* Mg$_{4}$La$_{2}$PtCu (Amm2, orthorhombic), Co atom occupying a Cu lattice site (CoCu), 1-in-4 replacement: PBEsol substitution energy 0.19 eV
* Li$_{2}$YBiTe$_{4}$ (P2/m, monoclinic), neutral Te self-interstitial (Te$_\text{i}$), 32-atom supercell, elemental reference states: r2SCAN+D3(BJ) defect formation enthalpy ΔH$_{f}$ 1.92 eV
* AlB$_{2}$P$_{2}$As (Cmc2$_{1}$, orthorhombic), neutral vacant As site (VAs), 72-atom supercell, elemental reference states: r2SCAN+D3(BJ) (remark: doubtful: it includes the strain energy of another functional's geometry) defect formation enthalpy ΔH$_{f}$ 3.50 eV
* Nb$_{5}$Si$_{3}$ (I4/mcm, tetragonal): AM05 near-Fermi-level density of states (DOS, window half-width ≈ 0.4 eV) 0.433 states/eV per atom
* ZrSnS3Se (Imm2), Ga substituting for Sn, 1 in 4: HLE16 theoretical maximum gap around the Fermi energy 0.394 eV, theoretical HOMO-LUMO gap 0.000 eV
* MgCu$_{2}$SiS$_{2}$Se$_{2}$ (Fmm2, orthorhombic), Ga atom occupying a Si lattice site (GaSi), 1-in-4 replacement: HSE06 (remark: doubtful: the run may have ended in a false, metastable or unconverged electronic or spin state) theoretical maximum gap around the Fermi energy 2.154 eV
* ordered In$_{0.5}$Ga$_{0.5}$S$_{0.75}$Te$_{0.25}$ (P3m1, trigonal), Br atom occupying a S lattice site (BrS) (site 1 of 3), 1-in-12 replacement: HSE06+D3(BJ) (remark: doubtful) theoretical maximum gap around the Fermi energy 0.809 eV
* SrMg$_{5}$In$_{2}$ (Immm, orthorhombic), neutral In-on-Mg antisite (InMg) (9-fold site), 24-atom supercell, elemental reference states: mBEEF (remark: doubtful: it includes the strain energy of another functional's geometry) defect formation enthalpy ΔH$_{f}$ -0.35 eV
* Rb$_{2}$Bi$_{2}$O$_{5}$ (P1, triclinic): AM05 (remark: doubtful: the cells may differ in a second way, such as a distortion that only some of them made, so their differences needn't come from the stated change) electron effective mass m* 2.10 m0
* ordered Lu$_{2}$Zr$_{1.5}$Ti$_{0.5}$O$_{7}$ (R$\bar{3}$m, rhombohedral): r2SCAN formation enthalpy -3.73 eV/atom
* ferroelectric LiNbO3 (R3c), Ru substituting for Nb, 1 in 8: PBEsol (remark: doubtful) theoretical maximum gap around the Fermi energy 0.940 eV; vs experimental value: undoped LiNbO3 (ferroelectric, R3c): optical gap = 3.78 eV (direct, optical absorption)
* ZrNi2Al5 (I4/mmm), (100) surface, 6.0 Å film: r2SCAN+SOC (remark: doubtful: the k-mesh, or the interpolation on it, may be too coarse) E$_{vac}$ − E$_{F}$ 4.45 eV
* SrCaSiO$_{4}$ (P2$_{1}$/m, monoclinic), neutral vacant Si site (VSi), calculated in a cell of 28 atoms: r2SCAN average outward displacement of the defect's nearest neighbors -0.237 Å, maximum change in position of a host atom 1.331 Å
* KTaO3 (R-3), (11-20) surface, 5.4 Å film: r2SCAN+rVV10 surface energy γ 0.70 J m-2
* In$_{2}$Ga$_{2}$B$_{4}$As$_{5}$P$_{3}$ (P1, triclinic): PBEsol mean atomic volume 17.8 Å^3/atom
* BaRu$_{2}$O$_{6}$ (Pbam, orthorhombic), (100)-oriented surface, 12.0 Å thick film: SCAN+rVV10 (remark: doubtful: it includes the strain energy of another functional's geometry) surface energy γ 1.04 J m-2
* LaFe$_{2}$Ga$_{9}$ (P6/mmm, hexagonal), neutral vacant Fe site (VFe), calculated in a cell of 24 atoms: TASK near-Fermi-level density of states (DOS, window half-width ≈ 0.4 eV) 0.340 states/eV per atom
* Zr$_{3}$Se$_{2}$Te$_{4}$ (P$\bar{3}$m1, trigonal), neutral vacant Zr site (VZr) (next to 6 Se), calculated in a cell of 36 atoms: r2SCAN+rVV10 near-Fermi-level density of states (DOS, window half-width ≈ 0.4 eV) 0.395 states/eV per atom
* V$_{5}$Al$_{2}$C$_{3}$ (R$\bar{3}$m, rhombohedral), neutral vacant Al site (Va$_\text{Al}$), calculated in a cell of 40 atoms: PBEsol near-Fermi-level density of states (DOS, window half-width ≈ 0.4 eV) 0.568 states/eV per atom
* MgZrGa2 (P4/mmm), neutral Zr-on-Mg antisite, 32-atom cell: r2SCAN average outward displacement of the defect's nearest neighbors 0.017 Å, maximum change in position of a host atom 0.042 Å
* InGa$_{2}$Te$_{2}$Se (Cm, monoclinic): TASK theoretical VBM–CBM gap 1.94 eV
* MgFe$_{2}$Pd$_{9}$ (P4/mmm, tetragonal): PBEsol cell parameter a 3.853 Å, unit cell dimension c 11.54 Å
* NbMnPt$_{14}$ (P4/mmm, tetragonal), Pd atom occupying a Pt lattice site (PdPt) (site 1 of 5), 1-in-28 replacement: PBEsol near-Fermi-level density of states (DOS, window half-width ≈ 0.4 eV) 1.022 states/eV per atom, spin polarisation in the vicinity of the Fermi level 9.38 %, net spin magnetic moment per cell 8.348 μB, highest spin magnetic moment among all atomic sites 3.718 μB
* Y$_{5}$IrZn$_{4}$ (P4/mmm, tetragonal), (110)-oriented surface, 4.9 Å thick film: HSE12 theoretical VBM–CBM gap 0.00 eV